Sc substituting for Al at the Σ5 (310)[001] symmetric tilt grain boundary in L1_2-Al3Sc, antisite on the Al sublattice, 1.9 Å from the boundary plane, areal density 1/1.06 nm⁻² by r2SCAN meta-GGA (remark: not checked against measurements) → segregation energy relative to a substitutional site in bulk Al3Sc (negative = favorable segregation) -0.55 eV
substitutional P on the Al site at the Al3Sc(111)/Ru(0001) coincidence interface, substituting on the most compressed Al site, one solute atom per 0.87 nm², matched at 3:13 surface cells, rotated by 16.1°, Ru strained by 2.7% and 2.7% by r2SCAN meta-GGA (remark: not checked against measurements; an idealized interface, with no sites tried inside the Ru) → segregation energy relative to a substitutional site in bulk Al3Sc (negative = favorable segregation) -0.48 eV
Cu substituting for Al at the coincidence interface of Al3Sc(111) with N-terminated TiN(111), substituting on the most open Al site, one solute atom per 0.87 nm², matched at 1:4 surface cells, rotated by 0°, TiN strained by -3.4% and -3.4% by r2SCAN meta-GGA (remark: not checked against measurements; an idealized interface, with no sites tried inside the TiN) → segregation energy relative to a substitutional site in bulk Al3Sc (negative = favorable segregation) 0.08 eV
Cl substituting for Al at the metastable form of the coincidence interface of Al3Sc(111) with N-terminated wurtzite AlN(000-1), solute on an Al site 3.2 Å from the interface, one per 1.16 nm², 4:13 cell match, 13.9° rotation, AlN strain 3.2% and 3.2% by r2SCAN meta-GGA (remark: not checked against measurements; an idealized interface, with no sites tried inside the AlN; the clean interface may be only metastable; the solute relaxes over 1 Å off that site) → segregation energy relative to a substitutional site in bulk Al3Sc (negative = favorable segregation) -2.21 eV
S substituting for Al at the coincidence interface of Al3Sc(111) with N-terminated WC-type TaN(0001), area per solute 0.87 nm², supercell with 1:4 surface cells, rotation angle 0°, in-plane strains in TaN of -1.6% and -1.6% by RPBE (remark: not checked against measurements; an idealized interface, with no sites tried inside the TaN) → energy of the solute at its most stable segregation site minus that on a substitutional site in bulk Al3Sc -0.61 eV
Cl substituting for Sc at the coincidence interface of Al3Sc(111) with two sheets of graphene, one solute atom per 0.87 nm², matched at 3:16 surface cells, rotated by 30°, graphene strained by 1.8% and 1.8% by RPBE+D4 (remark: not checked against measurements; an idealized interface, with no sites tried inside the graphene; the solute relaxes over 1 Å off that site) → energy of the solute at its most stable segregation site minus that on a substitutional site in bulk Al3Sc -2.09 eV
Cu substituting for Sc at the coincidence interface of Al3Sc(111) with O-terminated α-quartz SiO2(0001), one solute atom per 0.87 nm², matched at 3:4 surface cells, rotated by 30°, SiO2 strained by 1.7% and 1.7% by GGA-PBEsol (remark: not checked against measurements; an idealized interface, with no sites tried inside the SiO2; the partner has distorted; a lower structure may exist; the solute relaxes over 1 Å off that site) → energy of the solute at its most stable segregation site minus that on a substitutional site in bulk Al3Sc -0.85 eV
substitutional Sc on the Al site at the Al3Sc(111)/Ti(0001) coincidence interface, antisite density one per 0.87 nm², 1:4 coincidence cell, 0° rotation, Ti strained by -1.6% and -1.6% by r2SCAN meta-GGA (remark: not checked against measurements; an idealized interface, with no sites tried inside the Ti) → energy of the solute at its most stable segregation site minus that on a substitutional site in bulk Al3Sc -0.14 eV